Simulation summary

CoPt, (110)-oriented slab, approximately 11 Å thick, with Si on the outermost Pt sites / DFT (PBE) / density of states within about 0.2 eV of the Fermi level 1.352 states/eV per atom / largest spin moment on one atom 1.840 μB